Simulation summary

When ordered Cd0.5Zn0.5Te (space group P-4m2) (-0.8% uniaxial strain along [001]) is calculated with DFT-PBEsol, the electron effective mass m* is 0.07 mₑ.
We ran SevenNet-0 (machine-learned potential) on CCd2Fe6N (space group P4/mmm) and found that its C44 is 46.22 GPa, its Poisson's ratio νH in the Hill approximation is 0.349, its longitudinal wave speed cL in a polycrystal is 5.654 km s⁻¹, its polycrystalline shear wave velocity is 2.720 km s⁻¹ and its Debye temperature (elastic) is 401.7 K.